DFT results

With DFT-LDA, we obtain for tetragonal dimercury difluoride (space group I4/mmm, tetragonal) (under an applied pressure of 2 GPa) (remark: doubtful: it relaxed to a cell whose proportions differ from the given one's by over 8%) a softest optical mode frequency at q = 0 (negative if unstable) of 37.05 cm^-1.